Calculated properties

Crystal & Symmetry & Case & Method & Remark & Result \\
\hline
gaseous Pt(CO)3(CNMe)⁺ & - & doublet, cation of: tricarbonyl(methyl isocyanide)platinum & ωB97X-D3(BJ) & - & energy of zero-point vibrations 1.943 eV \\
monoclinic HfO$_2$ & - & (La$_{\mathrm{Hf}}$–Si$_{\mathrm{Hf}}$) defect complex, charge -1, atom: Si with 4 O at 1.63 to 1.70 Å, part of the defect & HSE06 ΔSCF on r2SCAN geometries & such values missed their lab check; the frozen core may make Si's shifts 10 to 20% too large & Si 2p core-level shift with respect to Si_Hf in the 0 charge state -0.36 eV \\
rock salt Zn0.67Mg0.33O with La on 12.5% of the cation sites and compensating vacancies on 6.25% of the cation sites & - & stress-free, one quasi-random Zn23Mg16La6O48 cell & r2SCAN+rVV10 & - & average Bader charge of Zn 1.29 e; average Bader charge of Mg 1.75 e; average Bader charge of La 2.06 e; average Bader charge of O -1.46 e \\
reconstructed clean β-Si$_3$N$_4$(0001) surface after adsorption of 2.7 Cl/nm² & - & 1.50 nm² cell & r2SCAN+rVV10 & a rebuilt layer, which a real surface needn't reach & mean Bader charge before modification of surface Si bonded to 1 Cl of the added atoms 3.11 e; final-state mean Bader charge of surface silicon bonded to 1 added Cl 3.16 e; mean d(Si–N) of intact back bonds, pre-modification, surface Si receiving 1 added Cl 1.739 Å; mean interatomic distance along intact Si–N back bonds in the modified surface, for surface Si binding 1 added Cl 1.735 Å \\
Zn_4 cluster on the clean Ta-terminated θ-TaN(0001) surface & - & lowest flat-lying form & DFT-PBEsol & - & r$_{min}$(Zn-Zn) within the cluster 2.82 Å; shortest adsorbate–Ta(surface) distance 2.54 Å; net Bader charge of the cluster -0.82 e; Σm_Hirshfeld over the cluster atoms (spin only) 0.0 Bohr magnetons; cluster–support adhesion energy, E$_{adh}$ (gas-phase cluster fixed in the adsorbed geometry as reference, positive for binding) 7.78 eV \\
amorphous oxide of In and Zn in the atomic ratio 1:2 & - & Zn atom (bonded to 4 O; 3.50 Å from the defect) at an O vacancy holding one H (charge +1; as H on metal; the missing O was bonded to 2 In and 1 Zn; nearest metals Zn at 1.8 Å, In at 2.0 Å, In at 2.3 Å, In at 3.2 Å and Zn at 3.5 Å) & DFT-r2SCAN & not checked against measurements; a learned potential made the glass; without the cell's charged background, about 0.2 eV higher per unit of positive charge; with the core hole its sign may differ & initial-state Zn 1s core-level binding energy shift relative to the Zn average in the defect-free film -0.18 eV; defect-induced initial-state shift in the Zn 1s binding energy of the same atom 0.03 eV \\
amorphous In-Ga oxide (In:Ga = 1:2) & - & O atom (bonded to 1 In and 2 Ga; 3.21 Å from the defect) at an O vacancy holding one H (charge -1; as H on metal; the missing O was bonded to 1 In and 2 Ga; nearest metals Ga at 1.6 Å, In at 1.7 Å, Ga at 2.1 Å, Ga at 3.2 Å and Ga at 3.8 Å) & DFT-r2SCAN & not checked against measurements; a learned potential made the glass; metals trap two of the electrons, and in HSE06 such forms are almost never as stable as charge +1; without the cell's charged background, about 0.2 eV higher per unit of positive charge; with the core hole its sign may differ & initial-state O 1s core-level binding energy shift relative to the O average in the defect-free film -0.22 eV; defect-induced initial-state shift in the O 1s binding energy of the same atom 0.10 eV \\
near-interfacial silicon vacancy in a SiO$_2$/Si$_{0.75}$Ge$_{0.25}$ heterostructure ((001) orientation, Si$_{0.75}$Ge$_{0.25}$ strained in plane to match silicon) & - & 2.2 Å into the Si0.75Ge0.25 from interface 1, at a site bonded to 1 Ge + 3 Si & HISS & one site in one model; shallow levels aren't counted; includes a wider rearrangement of the stack; the carrier is trapped on other atoms nearby; its rebonding leaves an atom further out short of a bond & stable defect charge at E$_F$ − E$_V$ = 0, with E$_V$ that of Si$_{0.75}$Ge$_{0.25}$ 0.00 e; stable charge state for the Fermi level at the Si$_{0.75}$Ge$_{0.25}$ conduction band minimum -1 e \\
gas-phase dissociation Mn(EtCp)(OH) → Mn(EtCp) + OH & - & - & ωB97M-V//ωB97X-D3(BJ) & not checked against measurements & energy required to break the bond at T = 0 K 4.29 eV \\
bond cleavage in CCHCHCC* yielding CHCHC* and C2* on the Sc/Si-terminated (010) facet of ScSi (axes chosen so that c < a < b) & - & - & harmonic transition-state theory on r2SCAN+rVV10//rev-vdW-DF2 & the same calculation in rev-vdW-DF2 missed its lab check on barriers & log10(k$_f$/s⁻¹) at 200 °C 3.1; log10(k$_f$/s⁻¹) at 300 °C 4.9; log10(k$_f$/s⁻¹) at 400 °C 6.1; log10 k$_b$ (s⁻¹ per site, unit coverages) at 300 °C 1.7 \\
reaction W((CH3)3CN)2(N(CH3)2)2(g) → W(s) + 2 CH3C(CH2)CH3(g) + 2 C2H2(g) + 5 H2(g) + 2 N2(g) & - & - & ωB97M(2) with measured sublimation enthalpies & the same calculation in ωB97M-V missed its lab check & heat of reaction at 298 K (ΔH) 7.07 eV \\
a-Al$_2$O$_3$ functionalized with OH at 7.2 groups/nm² & - & N atom (bonded to 2 C and Zr, and to Al of the surface) of intact adsorbed Zr(NMe2)4, coverage 0.45 per nm² & PBEsol ΔSCF on r2SCAN+rVV10 geometries & not checked against measurements; one small patch, and a learned potential made the glass; the surface is metastable, as it has a lower form; at best metastable, as a reacted form is lower & N 1s core-level shift relative to N bonded to 2 C and Zr in gas-phase Zr(NMe2)4 0.41 eV \\
Mg/Hf co-substituted AlN in the layered hexagonal phase, kept flat, with cation-site fractions of 8.33% and 8.33%, respectively & - & clamped to the wurtzite phase's (0001) plane at +1% biaxial strain, one quasi-random Al40Mg4Hf4N48 cell & r2SCAN+rVV10 & - & effective coordination number of aluminum 3.7; mean Al bond length 1.861 Å; effective coordination number of magnesium 4.3; mean Mg bond length 2.009 Å; effective coordination number of hafnium 4.4; mean Hf bond length 2.026 Å \\
gaseous Nb(O)Et3 & - & name: triethyloxoniobium & ωB97X-D3(BJ) & - & Hirshfeld charge q(Nb) 0.83 e; Hirshfeld charge q(O) -0.41 e; Hirshfeld charge of each ethyl fragment -0.15 e \\
(101) surface of α-cristobalite SiO$_2$ with NH$_2$ at a coverage of 4.9 nm⁻² & - & O atom (bonded to N of the surface) of reacted O3 (split into H2NO (with NH2 from the slab, with no bond to the surface) and O2 (on Si)), coverage 0.61 per nm² & r2SCAN ΔSCF on r2SCAN+rVV10 geometries & its lab check passed, but had no case like this; one of several forms of this termination; the surface is metastable, as it has a lower form; other products may be lower; less sure, as electrons probably drifted into a level that the hole pulls down & O 1s core-level binding energy (CLBE, from the surface's pre-adsorption vacuum level, aligned to one measured peak) 537.65 eV; binding energy offset of the oxygen 1s photoemission peak from the substrate's own peak 1.30 eV; O 1s final-state shift vs. the substrate line -0.97 eV \\
amorphous oxide of In and Ga in the atomic ratio 3:1 & - & O atom (neighbours In at 2.10 Å (which has 5 O), In at 2.13 Å (6 O), In at 2.14 Å (5 O); 2.3 Å from the defect) at interstitial H (charge -1; as H on metal; nearest metals Ga at 1.6 Å, In at 2.3 Å, In at 3.0 Å, Ga at 3.4 Å and In at 3.5 Å) & DFT-r2SCAN & such values missed their lab check; a learned potential made the glass; usually not the lowest form at this charge; includes a lasting rearrangement of the glass & C_Q(¹⁷O) 4.05 MHz; quadrupole asymmetry parameter η 0.32 \\
cubic In$_2$O$_3$ & - & (Ga$_{\mathrm{In}}$–Mo$_{\mathrm{In}}$) defect complex, charge +2, spin 1/2, on the In site with 6 O at a mean 2.19 Å and the In site with 6 O at a mean 2.19 Å, about C1 symmetry, nucleus: O with 1 Mo at 1.95 Å and 3 In at 2.29 to 2.32 Å, 1.95 Å from the atom with the most spin & DFT-HSE06 & - & ¹⁷O HFC principal value A$_{ii}$ (lowest in magnitude) 3.82 MHz; ¹⁷O principal hyperfine coupling constant (middle by magnitude) 5.32 MHz; oxygen-17 hyperfine interaction tensor eigenvalue farthest from zero -18.8 MHz; core-polarization contribution to the ¹⁷O isotropic hyperfine coupling constant 4.22 MHz \\
an O vacancy with added H near the interface of amorphous SiO2 on amorphous InGaZnO4 (model 2) & - & 6.6 Å into the amorphous InGaZnO4 from interface 1 & DFT-r2SCAN & one site in one model; the defect moves or rebonds away from this site; a lower structure may be missing; the passivant doesn't stay bonded at the defect; an unsure charge correction; its depth differs with its charge; not checked against measurements & binding energy (positive if bound) relative to interstitial H 5.0 Å into the amorphous InGaZnO$_4$, Fermi level at the VBM of amorphous InGaZnO$_4$ -0.01 eV; binding energy of H relative to interstitial H at 5.0 Å into the amorphous InGaZnO$_4$, positive for bound, E$_F$ at the a-InGaZnO$_4$ midgap -0.01 eV; E$_b$(H) referenced to H interstitial 5.0 Å inside a-InGaZnO$_4$, bound > 0, E$_F$ = E$_C$ of a-InGaZnO$_4$ -0.01 eV \\
an antiparallel bilayer of MgCl2 on PtS2 sliding from AbC AcB to AbC BaC stacking & - & sites lettered from the bottom, anions in capitals, strained to a common lattice & DFT (LDA) & not checked against measurements & in-plane lattice parameter a 3.532 Å; electrostatic potential step change (top − bottom, in vacuum) -77.2 mV; switchable 2D polarization (half the absolute change in out-of-plane dipole moment per unit area) 0.342 pC/m; energy barrier for layer sliding, leaving AbC AcB stacking 12.69 meV per unit cell; sliding barrier per unit area out of AbC AcB stacking 1.175 meV Å⁻²; energy barrier for layer sliding, leaving AbC BaC stacking 11.14 meV per unit cell \\
C & Fd-3m & Mg on C's site next to O on C's site, charge -1, spin 1/2, about Cs symmetry, nucleus: C with 4 C at 1.53 to 1.54 Å, 3.7 Å from the atom with the most spin, mean of 2 alike & PBEsol on HSE06 geometries & - & ¹³C isotropic hyperfine parameter a$_{iso}$ 12.6 MHz; anisotropic ¹³C HFC A$_{aniso}$ (A∥ = A$_{iso}$ + 2A_aniso) 1.41 MHz; Voronoi spin population of the atom 0.011 electrons \\
short-circuited TiN(111)/Pca2_1-Hf$_{0.5}$Zr$_{0.5}$O$_2$(001)/TiN(111) heterostructure with each electrode terminated by its Ti plane & - & 8 cation planes thick, ordered alloy, rock-salt TiN strained to fit the film, abrupt single-domain model, polarization counted from cubic fluorite, with 1/6 O added for each outermost cation at its top interface, polarized toward the top interface & PBEsol on r2SCAN+rVV10 geometries & the same calculation in HSE06 missed its lab check; sensitive to spin & electron barrier Φ$_e$ at the interface with negative bound polarization charge 0.80 eV; electron injection barrier at the electrode to which the polarization points 0.62 eV \\
4H-SiC & - & point defect Ag$_{\mathrm{Si}}$, 4H polytype, charge -1, spin 1, on the hexagonal site of Si, about C3v symmetry, nucleus: C with 4 Si at 1.87 to 1.89 Å, 2.91 Å from the atom with the most spin, mean of 6 alike & r2SCAN on HSE06 geometries & in a test radical the isotropic part was over 25% off the all-electron value & ¹³C isotropic hyperfine parameter a$_{iso}$ 8.79 MHz; anisotropic ¹³C HFC A$_{aniso}$ (A∥ = A$_{iso}$ + 2A_aniso) 2.33 MHz \\
TiF$_4$* + Al* → TiF$_3$* + AlF* step on Al-terminated Al$_3$Ti(110) bearing an Al precoverage of 17.1 atoms per nm² & - & 1.4 nm² cell & harmonic transition-state theory on RPBE//rev-vdW-DF2 & the surface itself rearranges; the layer rearranges into a higher form than its reference, and a lower one may exist; a structure isn't fully relaxed; the barrier may be too low, as DFT didn't follow the whole path; DFT didn't follow the whole path; may be too fast, as any rise to the separated fragments isn't counted & log10 of the forward reaction rate per site in s⁻¹ at unit coverages and 200 °C 13.0; log10 of the forward reaction rate per site in s⁻¹ at unit coverages and 300 °C 13.1; log10 of the forward reaction rate per site in s⁻¹ at unit coverages and 400 °C 13.1 \\
[Zn(C$_6$H$_{15}$NO$_3$)(H$_2$O)$_2$]²⁺ in aqueous solution & - & distorted octahedral, singlet, ligand bound by 3 alcohol OH and 1 amine N, protonated at coordinated alcohol O ×3; ligand, in any protonation state: triethanolamine & B3LYP-D4/C-PCM with no outer waters & - & Zn–N_amine bond distance 2.148 Å; shortest bond length from Zn to the ligand's alcohol OH 2.150 Å; longest bond length from Zn to the ligand's alcohol OH 2.167 Å; min. Zn–water bond length 2.074 Å; largest Zn–O$_w$ bond distance 2.131 Å \\